Calculated properties

amorphous SiO₂ network, one N2 molecule, most favorable site in one cell, center to nearest glass atom 3.4 Å before insertion, shortest contact after insertion 3.27 Å for N–O by rev-vdW-DF2 on r2SCAN+rVV10 geometries (remark: not checked against measurements; a learned potential made the glass) => binding energy of the dissolved species in the host (free gas as zero, negative if bound) -0.31 eV
hydroxylated (-111) surface of monoclinic HfO₂ with 2.3 terminal OH/nm² and 2.3 bridging OH/nm², band of the bend of OH bonded to two Hf (the highest in wavenumber of 5 such; one mode per cell) at the reacting site after the step O-H* + HfI4 → O-HfI3* + HI, 1.3 nm² surface cell by PBEsol (remark: such values missed their lab check in r2SCAN+rVV10; the product may have lower forms) => harmonic vibrational frequency 1156 cm⁻¹
dissociative electron attachment to gas-phase InF₃(py) yielding InF₃⁻ and pyridine, py: pyridine by PBE0-D3(BJ)//ωB97X-D3(BJ) (remark: not checked against measurements) => 0 K thermochemical limit for the reaction -0.92 eV
methylated silica glass (SiCOH) with three Si atoms for every two methyl groups (simulation cell Si₂₇C₁₈O₄₅H₅₄), reaction Si-O + H2S → Si-SH + H-O of one molecule with one Si-O bond, single reaction site picked for a low TS: breaking bond 1.63 Å, first shell of attacked Si 4 O, first shell of leaving O 2 Si, angle at leaving atom 126° by PBE0-D3(BJ) on r2SCAN+rVV10 geometries (remark: the glass is a bond-switching model) => calculated electronic gap of the cell at k = 0 before the gas molecule enters 7.88 eV, calculated E_g (supercell, Γ, pre-reaction complex) 6.45 eV, calculated E_LUMO − E_HOMO at Γ for the TS cell 6.49 eV, calculated band gap E_g of the simulation cell (Γ point, product) 7.04 eV